DFT results

the study of a defect (r2SCAN+rVV10, against HSE06's band edges) gives interstitial Co in Sn3S4 (space group C2/m) an interstitial formation energy at mid-gap (elemental reference) of -0.28 eV.
the study of a defect (r2SCAN+rVV10, against HSE06's band edges) gives manganese in an interstitial position (Mnᵢ) in cubic Hg₃MgSe₄ (space group #215) an interstitial formation energy at mid-gap (elemental reference) of -1.42 eV.